First-principles data

Within r²SCAN, orthorhombic Sc2ZrGa (space group Pnma, No. 62) is found to have a net magnetic moment of 0.0 μB/atom.

tetragonal ZnHfTa2O8 (space group P-42_1m, No. 113) was studied in HSE, where its net magnetic moment equals 0.0 μB/atom.

Within r²SCAN, Ruddlesden–Popper K2SrTa2O7 is found to have a net magnetic moment of 0.0 μB/atom.

Within r²SCAN+rVV10, tetragonal aluminium thiophosphate (AlPS4) (space group P-42c, No. 112) is found to have a net magnetic moment of 0.0 μB/atom.

Within r²SCANh, triclinic Cu12Hg5CdIn11BS30 (space group P1, No. 1) is found to have a net magnetic moment of 0.0 μB/atom.

tetragonal Nb3Pd7Te2 (space group P-4m2, No. 115) was studied in r²SCAN, where its net magnetic moment equals 0.0 μB/atom.

Within r²SCAN, rhombohedral Sc2TeSe (space group R-3m, No. 166) is found to have a net magnetic moment of 0.0 μB/atom.

monoclinic MoIn16Al15Sb31Te (space group Cm, No. 8) was studied in r²SCAN+rVV10, where its net magnetic moment equals 0.0 μB/atom.